Sc3Rh4Sb (R-3m)
functional: r²SCAN
interband ε2 (0.5 eV): 49
interband ε2 (0.75 eV): 29
interband ε2 (1 eV): 35
interband ε2 (1.25 eV): 28
interband ε2 (1.5 eV): 17
interband ε2 (2 eV): 14

Heusler ScCo2Ga
functional: r²SCAN
volume: 13.3 Å³ per atom

MgN2Cl2 (C2/m)
functional: r2SCAN+rVV10
field gradient Vzz (Mg): 0.26 ×10²¹ V/m²
field gradient's asymmetry (Mg): 0.07
quadrupole coupling size (Mg): 1.26 MHz
highest NQR line (Mg): 0.377 MHz
field gradient Vzz (N): -11.5 ×10²¹ V/m²
field gradient's asymmetry (N): 0.01

Mg4Pd5Au (P4/mmm)
functional: r²SCAN
volume: 15.8 Å³ per atom

LiInThBr6 (P-31c)
functional: r2SCAN+rVV10
volume: 34.4 Å³ per atom

Li5Ni3Mn2O10 (P-1)
functional: r2SCAN+U
energy above hull: 20 meV/atom
density: 4.70 g/cm³

Sr3B6O11F2 (P21)
functional: r²SCAN
electron density of states mass: 0.62 m_e
effective density of conduction states at 300 K: 1.2e+19 per cm³
distance to the next conduction band: 0.91 eV
hole mass: 35 m_e
hole density of states mass: 15 m_e
effective density of valence states at 300 K: 1.4e+21 per cm³

RbGe (I41/acd)
functional: r²SCAN
mean Bader basin volume (Rb): 31.3 Å³
mean Bader basin volume (Ge): 38.3 Å³